perovskite TbCrO3 by DFT-r2SCAN => maximum altermagnetic spin splitting 0.10 eV, mean altermagnetic spin-splitting energy ⟨ΔE⟩ 0.017 eV, E(lowest non-altermagnetic order) − E(lowest altermagnetic order) 5.2 meV per magnetic atom
CuMg2IrO6 in P2_1/c by r2SCAN+U => maximum altermagnetic spin splitting 0.29 eV, mean altermagnetic spin-splitting energy ⟨ΔE⟩ 0.074 eV, E(lowest non-altermagnetic order) − E(lowest altermagnetic order) 7.1 meV per magnetic atom
Co3O2F4 in P21/c by r2SCAN+U => maximum altermagnetic spin splitting 0.20 eV, mean altermagnetic spin-splitting energy ⟨ΔE⟩ 0.036 eV, E(lowest non-altermagnetic order) − E(lowest altermagnetic order) 12.2 meV per magnetic atom
R-phase BiFeO3 by DFT-r2SCAN => maximum altermagnetic spin splitting 0.23 eV, mean altermagnetic spin-splitting energy ⟨ΔE⟩ 0.043 eV, E(lowest non-altermagnetic order) − E(lowest altermagnetic order) 74.5 meV per magnetic atom
CrF3 in Imma by r2SCAN+U => maximum altermagnetic spin splitting 0.08 eV, mean altermagnetic spin-splitting energy ⟨ΔE⟩ 0.013 eV, E(lowest non-altermagnetic order) − E(lowest altermagnetic order) 1.8 meV per magnetic atom
melilite Sr2CoGe2O7 by DFT-r2SCAN => maximum altermagnetic spin splitting 0.00 eV, mean altermagnetic spin-splitting energy ⟨ΔE⟩ 0.000 eV, E(lowest non-altermagnetic order) − E(lowest altermagnetic order) 0.0 meV per magnetic atom